Computed values

The reaction MoO2Cl2 → MoO2Cl2* (in which the surface's O-Si bond parts) at a full inhibitor layer of butanethiol (bound by BuSH → C4H9S* + H*; 0.7 per nm²) on dried amorphous SiO2, with strained, exposed Si and 1.4 free OH per nm² (1.45 nm² cell) was studied in optB88-vdW//r2SCAN+rVV10 (remark: not checked against measurements; an unconfirmed saddle; one patch of a glass that a learned potential made; the slab has a lower form), where its transition-state energy (relative to the separated reactants) equals -0.58 eV and its activation barrier (from the adsorbed state) equals 0.16 eV.
Within optB88-vdW//r2SCAN+rVV10, the reaction [C2H5O]* + Hf(OtBu)4 → OtBu* + [C2H5O]Hf(OtBu)3 (Hf(OtBu)4 = tetrakis(tert-butoxo)hafnium) at a full inhibitor layer of ethanol (bound by EtOH → C2H5O* + ½ H2; 5.7 per nm²) on Ru (0001), bare (supercell area of 1.57 nm²) (remark: not checked against measurements; from a constrained structure, not a true saddle) is found to have a transition-state energy (relative to the separated reactants) of 2.74 eV and an activation barrier (from the adsorbed state) of 3.89 eV.
The reaction O-[C3H9Si]* + MoCp2H2 → O-MoH(C5H5)2* + [C3H9Si]H (MoCp2H2 = bis(cyclopentadienyl)dihydridomolybdenum) at a full inhibitor layer of (dimethylamino)trimethylsilane (bound by SiMe3(NMe2) + H* → SiC3H9* + C2H7N; 2.7 per nm²), less one molecule per cell, on a-Al₂O₃ slab with 7.2 surface OH per nm² (supercell area of 1.11 nm²) was studied in ωB97M-V//r2SCAN+rVV10 (remark: not checked against measurements; from a constrained structure, not a true saddle; one patch of a glass that a learned potential made; the slab has a lower form), where its transition-state energy (relative to the separated reactants) equals 2.58 eV and its activation barrier (from the adsorbed state) equals 3.57 eV.
The reaction [C6H5O]* + MoO2Cl2 → Cl* + [C6H5O]MoO2Cl at a full inhibitor layer of phenol (bound by phenol → C6H5O* + H*; 1.7 per nm²) on amorphous Si₃N₄ with surface densities of 4.3 NH₂ and 4.3 NH per nm² (supercell area of 1.16 nm²) was studied in HSE06-D3(BJ)//r2SCAN+rVV10 (remark: not checked against measurements; its edge-sharing tetrahedra may be unusually reactive; one patch of a glass that a learned potential made; the slab has a lower form), where its transition-state energy (relative to the separated reactants) equals 0.48 eV, its activation barrier (from the adsorbed state) equals 2.02 eV, its reaction energy (from the separated reactants to the adsorbed products) equals -0.65 eV and its reaction energy (from the separated reactants to the separated products) equals 0.54 eV.
Within r2SCAN+rVV10, the reaction SiH3(NSi2H6) → SiH2(NSi2H6)* + H* at a full inhibitor layer of (dimethylamino)trimethylsilane (bound by SiMe3(NMe2) → SiC5H14N* + ½ H2; 2.0 per nm²), less one molecule per cell, on W (110), bare (supercell area of 1.48 nm²) (remark: not checked against measurements) is found to have a transition-state energy (relative to the separated reactants) of -6.79 eV, an activation barrier (from the adsorbed state) of 0.08 eV, a shift of the transition-state energy by the inhibitor (inhibited less uninhibited surface, each at its best site) of 0.13 eV and a reaction energy (from the separated reactants to the adsorbed products) of -7.21 eV.
Within optB88-vdW//r2SCAN+rVV10, the reaction O-H* + Hf(MeCp)2Me(OMe) → O-Hf(MeCp)2Me* + MeOH (Hf(MeCp)2Me(OMe) = methoxo(methyl)bis(methylcyclopentadienyl)hafnium) at a full inhibitor layer of butanethiol (bound by BuSH + OH* → C4H9S* + H2O; 3.3 per nm²) on a-HfO₂ slab with 6.7 surface OH per nm² (supercell area of 1.19 nm²) (remark: not checked against measurements; a surface atom is drawn up, over an unknown barrier; an unconfirmed saddle; one patch of a glass that a learned potential made) is found to have a transition-state energy (relative to the separated reactants) of 0.49 eV, an activation barrier (from the adsorbed state) of 1.81 eV and a shift of the transition-state energy by the inhibitor (inhibited less uninhibited surface, each at its best site) of 1.26 eV.